First-principles data

3C-metallic silver, +1.6% uniaxial strain along [111] | WC | resistivity–mean free path product in the basal plane 8.563 10⁻¹⁶ Ω m² | c-axis resistivity scaling figure of merit (ρ_0λ) 8.675 10⁻¹⁶ Ω m² | energy relative to the unstrained structure 1.930 meV per atom | stress along the uniaxial loading direction (positive for tension) 2.410 GPa
Al2 Pt1 Rh1 [I-4m2, #119] | r2SCAN+rVV10 | resistivity–mean free path product in the basal plane 9.870 10⁻¹⁶ Ω m² | c-axis resistivity scaling figure of merit (ρ_0λ) 13.32 10⁻¹⁶ Ω m²
Au1 In1 Ni1 Sn1 [P3m1, #156] | DFT-r2SCAN | resistivity–mean free path product in the basal plane 7.761 10⁻¹⁶ Ω m² | c-axis resistivity scaling figure of merit (ρ_0λ) 15.80 10⁻¹⁶ Ω m²
LaAuZnGa2 [I-4m2] | DFT-PBEsol | resistivity–mean free path product in the basal plane 15.45 10⁻¹⁶ Ω m² | c-axis resistivity scaling figure of merit (ρ_0λ) 11.51 10⁻¹⁶ Ω m² | Poisson's ratio ν_H in the Hill approximation 0.303 | isotropic aggregate V_P 4.059 km s⁻¹ | polycrystalline shear wave velocity 2.159 km s⁻¹ | Debye temperature derived from elastic moduli 266.2 K
HfZrMoGa [P4mm] | DFT-r2SCAN | resistivity–mean free path product in the basal plane 11.69 10⁻¹⁶ Ω m² | c-axis resistivity scaling figure of merit (ρ_0λ) 22.69 10⁻¹⁶ Ω m²
Cu1 Ta2 [I4/mcm, #140] | DFT-PBEsol | resistivity–mean free path product in the basal plane 14.45 10⁻¹⁶ Ω m² | c-axis resistivity scaling figure of merit (ρ_0λ) 13.11 10⁻¹⁶ Ω m² | Poisson's ratio ν_H in the Hill approximation 0.304 | isotropic aggregate V_P 4.790 km s⁻¹ | polycrystalline shear wave velocity 2.543 km s⁻¹ | Debye temperature derived from elastic moduli 338.7 K
Au1 Cu1 La2 [P4/mmm, #123] | DFT-r2SCAN | resistivity–mean free path product in the basal plane 11.01 10⁻¹⁶ Ω m² | c-axis resistivity scaling figure of merit (ρ_0λ) 14.06 10⁻¹⁶ Ω m²
Al1 Au1 Ta2 [I4/mmm, #139] | DFT-PBEsol | resistivity–mean free path product in the basal plane 9.792 10⁻¹⁶ Ω m² | c-axis resistivity scaling figure of merit (ρ_0λ) 18.46 10⁻¹⁶ Ω m² | Poisson's ratio ν_H in the Hill approximation 0.371
TiV2 [I4/mmm] | r2SCAN+SOC | resistivity–mean free path product in the basal plane 5.498 10⁻¹⁶ Ω m² | c-axis resistivity scaling figure of merit (ρ_0λ) 9.765 10⁻¹⁶ Ω m²
Ge1 Mo1 Nb1 Ti1 [P4mm, #99] | DFT-r2SCAN | resistivity–mean free path product in the basal plane 10.74 10⁻¹⁶ Ω m² | c-axis resistivity scaling figure of merit (ρ_0λ) 15.92 10⁻¹⁶ Ω m²
Pt2 Sn1 [I4/mmm, #139] | DFT-r2SCAN | resistivity–mean free path product in the basal plane 10.99 10⁻¹⁶ Ω m² | c-axis resistivity scaling figure of merit (ρ_0λ) 7.815 10⁻¹⁶ Ω m²
MgTaN2 [P4/mmm] | DFT-PBEsol | resistivity–mean free path product in the basal plane 10.49 10⁻¹⁶ Ω m² | c-axis resistivity scaling figure of merit (ρ_0λ) 11.42 10⁻¹⁶ Ω m²